Computed values

Calculations on Ag_Mo at the (112) CTB in Mo in Im-3m, No. 229 with r²SCAN yield a silver Bader net charge at the nearest site to the fault plane of -0.63 e, a nearest-neighbour distance of Ag at the site closest to the fault plane of 2.782 Å, a Bader charge of Ag far from the fault of -0.61 e, a shortest interatomic distance to Ag at a site far from the fault of 2.792 Å and a relaxation volume Ω_rel in the bulk-like region distant from the fault of 1.3 Å³.